PBEsol+DMFT predicts that a neutral vacant Si site (Va(Si)) (next to 1 Mo, 5 Si and 4 W) in GeMoSi3W [P4/mmm, No. 123] (cell size N_atoms = 48) has a largest screened d-shell local moment in the paramagnetic phase of 0.102 Bohr magnetons and an instantaneous d-shell moment (maximum over sites) of 1.700 Bohr magnetons.

PBEsol+DMFT predicts that InPd2Zr3 [P4/mmm, No. 123] has a largest screened d-shell local moment in the paramagnetic phase of 0.020 Bohr magnetons, an instantaneous d-shell moment (maximum over sites) of 0.796 Bohr magnetons and a quasiparticle mass enhancement of 1.008.